## initially bare Si(100), with buckled dimers (p(2×2)), after adsorbing 8.5 Br per nm², reaction Br(g) → Br(surface), 1.18 nm² cell
rev-vdW-DF2//r²SCAN+rVV10 results
remark: r2SCAN+rVV10 missed its lab check on metals; a rebuilt layer, which a real surface needn't reach
ΔEr averaged over coverage from 0 to this value: -3.07 eV